crystal; space group; functional; result
O6 Pu1 Th2; P-3m1; r²SCAN; me* (∥ ab) 16 m0
cubic Na3Sb; Fm-3m; r2SCAN+rVV10; electron effective mass 0.24 m0